Compound	Space group	System	Functional	Result
Pd3 W1	I4/mmm	external pressure of 5 GPa	DFT (PBEsol)	V/N 14.3 Å³ per atom
Be1 Bi2 Cs2 K2	R3m	-	r2SCAN meta-GGA	heat of formation -0.40 eV/atom
Ga2AlBSb4	P-42m	-	DFT-LDA	lowest q = 0 optical phonon frequency ν_opt (minus sign if imaginary) 54.75 cm-1
Ag1 As2 Ga3 Te2	P-4m2	-	B3PW91	calculated energy band gap 0.95 eV